DFT results

compound	symmetry	system	method	remark	result	measured
monoclinic Ni3O5Si	C2/m	-	r2SCAN+U	-	formation enthalpy -1.8 eV atom⁻¹	-
orthorhombic elemental silicon	Pbam	-	r2SCAN+rVV10	-	calculated bandgap energy 1.0 eV	Si (adamantine, Fd-3m): band gap 1.12 eV (300 K)
rhombohedral As3CsO12Zr2	R-3c	-	r2SCAN+rVV10	-	density ρ 4.14 g cm⁻³; signed distance to the hull of all other phases (positive above) -35 meV per atom; atomisation energy per atom 5.44 eV atom⁻¹	-
TiTe2	R-3m	-	r2SCAN+rVV10	-	interlayer sliding barrier 3.33 meV/Å^2; sliding energy barrier (higher value if there are two interlayer gaps) 3.33 meV/Å^2	-
monoclinic Al31BiSn16Te16	P2	-	HSEsol	-	calculated band gap with SOC 1.09 eV; density ρ 4.34 g cm⁻³; signed distance to the hull of all other phases (positive above) 88 meV per atom	-
hexagonal InIrNd	P-62m	-	r2SCAN	-	V/N 22 Å^3/atom	-
triclinic Ba6Bi5Cl30Tl	P-1	-	HSEsol	-	net magnetic moment μ 0.0 μB/atom	-
cubic Co2NiSi	F-43m	-	r2SCAN	-	maximum local magnetic moment 1.67 μ_B; Js 0.97 T; abs(P(EF)) 26 %; FM stabilisation energy against the most favourable competing order 47 meV per magnetic atom	-
monoclinic C2H6ON2	P21/c	-	G0W0 with the Bethe-Salpeter equation (from r2SCAN)	-	calculated G0W0+BSE optical gap 6.53 eV; energy of the lowest-lying direct excitonic state at the G₀W₀+BSE level 6.62 eV; calculated exciton binding energy Eb accounted for in the optical band gap 1.74 eV	-
hexagonal Al3La2Ru	P63/mmc	(11-20) surface plane	r2SCAN	-	surface formation energy 1.2 J m⁻²	-
tetragonal F5OVZn	I4mm	-	HSE06	-	calculated bandgap energy 4.4 eV	-
tetragonal CoRh2Ti	P4/mmm	neutral Ti vacancy defect	r2SCAN	-	net magnetic moment of the vacancy supercell relative to the pristine supercell 1.9 μ_B	-
orthorhombic In2O5Si	Pnnm	-	HSE06	-	V/N 14 Å^3/atom	-
dhcp aluminium	-	-	r2SCAN	-	G-modulus 38 GPa; Young's modulus (Y) 101 GPa	Al (Fm-3m): Young's modulus 70.6 GPa (99.5% purity); Al (fcc, Fm-3m): shear modulus 27 GPa
monoclinic K2OPd2S7V2	P21	(100) surface plane	r2SCAN+U+rVV10	-	surface formation energy 1.3 J m⁻²	-
SnSi2O6	C2/c	(11-2) surface	r2SCAN	may be polar	surface formation energy 1.5 J m⁻²	-